{"formula": "TiO2 (titanium oxide)", "case": "slab cut parallel to the (110) plane, thickness ~8 Å, S replacing the outermost O atoms", "xc": "GGA-PBEsol", "E_vac − EF [eV]": 5.0}
{"formula": "NbWSi4", "sg": "C2/m", "case": "(100) surface, 16.0 Å film", "xc": "GGA-PBEsol", "E_vac − EF [eV]": 4.3}